DFT results

When monoclinic BaAg2SiSe2Te2(100) [C2] (thickness t = 14.7 Å) is calculated with r²SCAN (remark: doubtful: the cells may differ in a second way, such as a distortion that only some of them made, so their differences needn't come from the stated change), the CBM depth below vacuum is 3.87 eV.
We ran r²SCAN on ZrCu3 [P63/mmc] and found that its formation energy is -0.08 eV atom⁻¹.
We ran PBEsol on tetragonal Ba4SrZn5(110) [P4/mmm] (thickness t = 11.2 Å) and found that its E_vac − E_F is 2.59 eV.
We ran HSE06 on cubic AgCuSn(110) [F-43m] (thickness t = 4.3 Å) (remark: doubtful: it includes the strain energy of another functional's geometry) and found that its surface energy σ is 0.81 J/m2.